DFT results

| Formula | Space group | Case | Method | Remark | Result |
|---|---|---|---|---|---|
| NbTa2C2Si | P-3m1 | on the lattice of ZrTa2C2Si | DFT (PBEsol) | - | density of states within about 0.2 eV of the Fermi level 0.582 states/eV per atom |
| intermetallic Co₅Ni | P2/m, no. 10 | - | DFT (LDA) | - | density of states within about 0.2 eV of the Fermi level 1.121 states/eV per atom; spin polarisation near the Fermi level -68.32 %; largest spin moment on one atom 1.618 μB |
| intermetallic AuCd | P6̄m2, no. 187 | - | DFT (PBEsol) | - | density of states within about 0.2 eV of the Fermi level 0.318 states/eV per atom; energy relative to the Pmma structure 67.05 meV/atom |
| intermetallic La₃Tl | Pm3̄m, no. 221 | -2.4% isotropic strain within the (001) plane | MS2 | - | density of states within about 0.2 eV of the Fermi level 1.300 states/eV per atom; mean Fermi velocity 2.803 10⁵ m/s |
| MoReS4 | P-6m2 | - | optB88-vdW | - | density of states within about 0.2 eV of the Fermi level 0.652 states/eV per atom |
| cobalt hafnium silicide (Co₂HfSi₂) | I4/mmm, no. 139 | -4.5% isotropic strain within the (001) plane | rSCAN | - | density of states within about 0.2 eV of the Fermi level 0.422 states/eV per atom |
| intermetallic Li₂AgAu | Fm3̄m, no. 225 | - | DFT (PBEsol) | - | density of states within about 0.2 eV of the Fermi level 0.269 states/eV per atom; mean Fermi velocity 9.785 10⁵ m/s |
| NiAl2 | I4/mmm | - | DFT (r2SCAN) | - | density of states within about 0.2 eV of the Fermi level 0.260 states/eV per atom; mean Fermi velocity 7.921 10⁵ m/s |
| SnSi₄CGe₄ | Cm, no. 8 | - | GFN1-xTB (tight binding) | - | density of states within about 0.2 eV of the Fermi level 0.085 states/eV per atom |
| intermetallic ScAg₂ | I4/mmm, no. 139 | - | PW91 | - | density of states within about 0.2 eV of the Fermi level 0.406 states/eV per atom; mean Fermi velocity 5.121 10⁵ m/s |
| intermetallic Ni₂WSn | Fm3̄m, no. 225 | - | DFT (r2SCAN) | - | density of states within about 0.2 eV of the Fermi level 1.010 states/eV per atom; mean Fermi velocity 2.911 10⁵ m/s |
| intermetallic V₂Mn₃CoGa₂ | R3m, no. 160 | - | revTPSS | doubtful | density of states within about 0.2 eV of the Fermi level 0.446 states/eV per atom; spin polarisation near the Fermi level -86.28 %; largest spin moment on one atom 1.391 μB |